Computed values

NaBiHf2O6 (space group #7) by r2SCAN => formation energy from the elements -2.87 eV per atom
CsKTe2 (space group Fm-3m) by PBE => net magnetic moment μ 0.44 Bohr magnetons per atom
Ti3Ni2Al11 (space group #139) by r2SCAN => shear modulus G 96 GPa, elastic modulus 229 GPa
La2Ru3Zn14 (space group R-3m) by r2SCAN => calculated bandgap 0.00 eV